Computed values

Q: What does PBEsol give for a neutral Zr vacancy in Zr3Ti3GaSb2 [P-62m] (27-atom cell, from the pure elements)?
A: The defect formation enthalpy ΔHf is 3.32 eV.

Task: estimate the GAM result for a neutral P vacancy (site 1 of 4) in Ta3NbP4 [Pmm2] (32-atom cell, from the pure elements) (remark: doubtful: it includes the strain energy of another functional's geometry).
Answer: defect formation enthalpy ΔHf 4.16 eV

Q: What does optB86b-vdW give for a neutral Ga monovacancy (site 3 of 5) in As₃Ga₅InSb₃ [Pmm2] (24-atom supercell, referenced to the pure elements) (remark: doubtful: it includes the strain energy of another functional's geometry)?
A: The defect formation enthalpy ΔHf is 1.39 eV.

Task: estimate the mBEEF result for a neutral Si monovacancy in MoNbSi [Pnma] (24-atom supercell, referenced to the pure elements) (remark: doubtful: it includes the strain energy of another functional's geometry).
Answer: defect formation enthalpy ΔHf 3.11 eV

Task: estimate the rVV10 result for a neutral C monovacancy in HgC₄N₂H₄Br₂ [C2/m] (26-atom supercell, referenced to the pure elements) (remark: doubtful: the cell's symmetry or starting geometry may have kept it from a lower structure).
Answer: defect formation enthalpy ΔHf 2.94 eV

Task: estimate the SevenNet-l3i5 (machine-learned potential) result for a neutral Al antisite on the Ti site in Al₂FeMnPt₂Ti₂ [P4̄m2] (32-atom supercell, referenced to the pure elements).
Answer: defect formation enthalpy ΔHf 0.43 eV

Task: estimate the PBEsol result for a neutral Al monovacancy (next to 1 As and 3 P) in AlAsInP [Cm] (36-atom supercell, referenced to the pure elements) (remark: doubtful).
Answer: defect formation enthalpy ΔHf 4.39 eV

Task: estimate the r²SCAN+D3(BJ)-ATM result for a neutral Pd monovacancy in Al₄Ca₂CuPd [Amm2] (32-atom supercell, referenced to the pure elements).
Answer: defect formation enthalpy ΔHf 2.87 eV

Q: What does PBEsol give for a neutral Ge vacancy in CdZnGeO4 [I212121] (28-atom cell, from the pure elements)?
A: The defect formation enthalpy ΔHf is 10.89 eV.

Q: What does PET-MAD-S 1.6 (machine-learned potential) give for a neutral H interstitial in RuRh2 [P-3m1] (27-atom cell, Ru-rich)?
A: The defect formation enthalpy ΔHf is 0.25 eV.

Task: estimate the LDA result for a neutral Pd interstitial in PdZrMoSe6 [Cm] (27-atom cell, from the pure elements) (remark: doubtful: it includes the strain energy of another functional's geometry).
Answer: defect formation enthalpy ΔHf -0.27 eV

Task: estimate the MACE-MPA-0 (machine-learned potential) result for a neutral O vacancy (site 3 of 6) in CsP2H3O6 [P-1] (24-atom cell, from the pure elements).
Answer: defect formation enthalpy ΔHf 4.25 eV

Task: estimate the r²SCAN+SOC result for a neutral W monovacancy in NbO₄W [I4₁md] (36-atom supercell, referenced to the pure elements) (remark: doubtful: it includes the strain energy of another functional's geometry).
Answer: defect formation enthalpy ΔHf 0.94 eV

Q: What does r2SCAN give for a neutral native Al interstitial in AlIn₂Sb₃ [Pmmn] (24-atom supercell, referenced to the pure elements) (remark: doubtful: it includes the strain energy of another functional's geometry)?
A: The defect formation enthalpy ΔHf is 1.24 eV.

Q: What does r2SCAN give for a neutral B monovacancy in BSe₄Y₅ [I4/m] (40-atom supercell, referenced to the pure elements)?
A: The defect formation enthalpy ΔHf is 1.72 eV.

Task: estimate the LDA result for a neutral N monovacancy in C₃N₂Zr₆ [C2/m] (33-atom supercell, referenced to the pure elements) (remark: doubtful: it includes the strain energy of another functional's geometry).
Answer: defect formation enthalpy ΔHf 4.53 eV

Task: estimate the OFR2 result for a neutral H interstitial in Ta₃W₂ [I4/mmm] (25-atom simulation cell, W-rich chemical potentials) (remark: doubtful: it includes the strain energy of another functional's geometry).
Answer: defect formation enthalpy ΔHf -0.39 eV

Task: estimate the rVV10 result for a neutral Te-on-Se antisite (site 1 of 3) in Nb2Se3Te [P-6m2] (36-atom cell, from the pure elements).
Answer: defect formation enthalpy ΔHf 0.65 eV

Task: estimate the r2SCAN result for a neutral native Pd interstitial in LaPd₉Y₂ [P4/mmm] (24-atom supercell, referenced to the pure elements).
Answer: defect formation enthalpy ΔHf 1.52 eV

Q: What does PBEsol give for a neutral S monovacancy (next to 1 Cu, 1 Ga and 2 Mn) in CuGaMnS₃ [P1] (36-atom supercell, referenced to the pure elements)?
A: The defect formation enthalpy ΔHf is 3.10 eV.

Task: estimate the HSE06 result for a neutral Ga vacancy (site 2 of 2) in Sc3InGa2N6 [Amm2] (24-atom cell, from the pure elements) (remark: doubtful: it includes the strain energy of another functional's geometry).
Answer: defect formation enthalpy ΔHf 6.35 eV

Task: estimate the LDA result for a neutral native Hf interstitial in ordered HfS₁.₅Se₀.₅ [Pm] (24-atom supercell, referenced to the pure elements) (remark: doubtful: it includes the strain energy of another functional's geometry).
Answer: defect formation enthalpy ΔHf -1.63 eV

Q: What does r²SCAN+D3(BJ) give for a neutral Cd monovacancy (site 2 of 2) in As₄Cd₂GeSn [I4̄] (32-atom supercell, referenced to the pure elements) (remark: doubtful: it includes the strain energy of another functional's geometry)?
A: The defect formation enthalpy ΔHf is 2.41 eV.

Task: estimate the PET-MAD-S 1.6 (machine-learned potential) result for a neutral Cd antisite on the Mg site in Cd₂Mg₂S₃Te [Cmmm] (32-atom supercell, referenced to the pure elements).
Answer: defect formation enthalpy ΔHf 1.60 eV

Task: estimate the HSE06 result for a neutral Ga-on-Sb antisite (site 1 of 3) in In5GaSb6 [P1] (36-atom cell, from the pure elements) (remark: doubtful: it includes the strain energy of another functional's geometry).
Answer: defect formation enthalpy ΔHf 1.72 eV

Q: What does MACE-MPA-0 (machine-learned potential) give for a neutral Cl monovacancy in Cl₂INa [R3̄m] (28-atom supercell, referenced to the pure elements)?
A: The defect formation enthalpy ΔHf is 1.43 eV.

Q: What does PBEsol give for a neutral Sn interstitial in Ba3SnN [Pm-3m] (40-atom cell, from the pure elements)?
A: The defect formation enthalpy ΔHf is -0.57 eV.

Q: What does PBEsol give for a neutral Fr monovacancy (site 2 of 2) in Fr₃SeTe [P3] (30-atom supercell, referenced to the pure elements)?
A: The defect formation enthalpy ΔHf is 2.26 eV.

Q: What does HSE06 give for a neutral Ge-on-Pt antisite (site 2 of 5) in Mg3Pt12Ge [P4/mmm] (32-atom cell, from the pure elements) (remark: doubtful: it includes the strain energy of another functional's geometry)?
A: The defect formation enthalpy ΔHf is 0.52 eV.

Task: estimate the PBEsol result for a neutral In antisite on the Al site (site 1 of 2) in ordered In₀.₂Al₀.₈N [Imm2] (50-atom supercell, referenced to the pure elements).
Answer: defect formation enthalpy ΔHf 3.35 eV

Q: What does PET-OMat-S (machine-learned potential) give for a neutral Sb interstitial in Ga3As2Sb [R3] (24-atom cell, from the pure elements)?
A: The defect formation enthalpy ΔHf is 3.00 eV.

Q: What does TM give for a neutral native Zr interstitial in Al₈NiZr₂ [P4/mmm] (44-atom supercell, referenced to the pure elements) (remark: doubtful: it includes the strain energy of another functional's geometry)?
A: The defect formation enthalpy ΔHf is -0.63 eV.